Calculated properties

NiPS<sub>3</sub> in C2/m, uniaxially strained by +3% along [100], zero transverse strain
functional: PBE+D3(BJ)
remark: not the ground state
net magnetization: 0.39 μB/atom

Fe<sub>7</sub>Co<sub>4</sub>Ni<sub>3</sub> in Pm
functional: TPSS
net magnetization: 1.87 μB/atom

CoNi<sub>2</sub>Cu<sub>2</sub> in R3m, (0001) biaxial strain, ε = +0.75%
functional: DFT (r2SCAN)
net magnetization: 0.59 μB/atom

Cu<sub>3</sub>ZnF<sub>8</sub> in Cmmm
functional: DFT (PBE)
net magnetization: 0.25 μB/atom

Ba<sub>2</sub>ZrRuO<sub>6</sub> in Fm-3m, (001) biaxial strain, ε = -3%
functional: DFT (r2SCAN)
net magnetization: 0.20 μB/atom

Mn<sub>2</sub>SiTeO<sub>7</sub> in Cm, (001) biaxial strain, ε = -1.6%
functional: WC
net magnetization: 0.73 μB/atom

MnCoSn<sub>2</sub>O<sub>6</sub> in R3, (0001) biaxial strain, ε = +3%
functional: DFT (PBEsol)
remark: not the ground state
net magnetization: 0.80 μB/atom

Ce<sub>2</sub>ZnZrO<sub>6</sub> in Fm-3m
functional: hybrid DFT (HSE06)
net magnetization: 0.20 μB/atom

Pb2HfRuO6 in P4/mmm
functional: DFT (PBEsol)
remark: doubtful
net magnetization: 0.14 μB/atom

Y<sub>2</sub>Co<sub>8</sub>GaAl in Cmmm
functional: DFT (r2SCAN)
net magnetization: 0.99 μB/atom

Fe<sub>3</sub>Co<sub>2</sub>O<sub>5</sub> in R-3m, [0001] axis strained uniaxially by -1.5%
functional: DFT (PBEsol)
remark: doubtful
net magnetization: 1.79 μB/atom

Pd3AgCoIn in No. 156
functional: LDA (VWN)
net magnetization: 0.32 μB/atom